Computed values

Compound & System & Method & Remark & Distance from N to its nearest bonded C neighbour [Å] & max. N-C bond distance [Å] & Bond length d(N-Hf) [Å] & Δz above the uppermost heavy atom of the adsorbate-free surface [Å] \\
\hline
α-cristobalite SiO$_{2}$(101) with 4.9 Q³ silanols/nm² & N atom (in C9H16HfN2; bonded to 2 C and Hf) of the adsorbed product of the step O-Hf(C5H5)(NMe2)2* + H → O-Hf(C5H5)(NMe2)(NMeCH2)* + H2 (earlier: HfCp(NMe2)3 binds at O-H and loses NMe2 as HNMe2), coverage 0.61 per nm² & r2SCAN+rVV10 & the product may have lower forms & 1.36 & 1.47 & 2.05 & 2.2 \\